Simulation summary

beta-Ga2O3 (C2/m), C on O's site next to S on O's site by DFT (r2SCAN) (remark: C_O–S_O(+4) may not be converged; the host may rearrange around C_O–S_O(+4)) -> metastable transition level (5+/4+) above E_v 0.04 eV, metastable transition level (4+/3+) above E_v 0.58 eV
stibnite (diantimony trisulfide), (201) slab, outermost layer S, subsurface 2 Sb, from the bulk band edges by r2SCAN+rVV10 -> E_vac − E_VBM 5.59 eV
As2O5 (P41212), self-trapped hole by DFT (r2SCAN) -> polaron binding energy 0.80 eV, E_t − E_v 2.04 eV, lattice distortion energy 1.24 eV, hopping energy barrier E_hop 0.03 eV
InAlP2 (P-4m2), C on the P site (C_{P}) by hybrid DFT (HSE06) -> acceptor level (0/1−) above E_v 0.06 eV, acceptor level (0/1−) below E_c 2.21 eV